Calculated properties

[r2SCAN+rVV10] ZnVF7 (space group Imma): E_form = -2.8 eV atom⁻¹
[r2SCAN+D4] LiC32O4N2H33 (space group P1): E_form = -0.1 eV atom⁻¹